Calculated properties

When HfTaS2Se2 (P3m1) is calculated with mBEEF, the electronic density of states near the Fermi level (within about 0.4 eV) is 0.336 states/eV per atom. We ran HISS on W₃Si₅C₈ (No. 6) and found that its electronic density of states near the Fermi level (within about 0.4 eV) is 0.234 states/eV per atom. We ran DFT (PBEsol) on Lu_Sc in SnSc₂As (No. 166) (1 in 14) and found that its electronic density of states near the Fermi level (within about 0.4 eV) is 0.368 states/eV per atom. We ran DFT (PBEsol) on Zn₁₁CoMg (No. 2) and found that its electronic density of states near the Fermi level (within about 0.4 eV) is 0.349 states/eV per atom.